Simulation summary

With LAK ΔSCF on r2SCAN geometries, we obtain for an In atom (with a share of the trapped electrons; neighbours O at 2.18, 2.19, 2.30, 2.30 and 2.32 Å; nearest metal Ga at 3.15 Å; 3.68 Å from the defect) at interstitial H (charge -1; as a hydroxyl; nearest metals Ga at 2.4 Å, In at 2.5 Å, In at 2.8 Å, In at 3.2 Å and Zn at 3.3 Å) in InGaZnO$_{4}$ (amorphous, quench rate = 3 K/ps) (remark: not checked against measurements; a learned potential made the glass; it may ionize in a larger cell; metals trap two of the electrons, and in HSE06 such forms are almost never as stable as charge +1; includes a lasting rearrangement of the glass; without the cell's charged background, about 0.2 eV higher per unit of positive charge) an In 3d core-level shift (CLS) from the mean In binding energy in the pristine film of -1.26 eV.